- Cu2Ga2TeSe3 in C2: HSE06 theoretical least direct gap 1.35 eV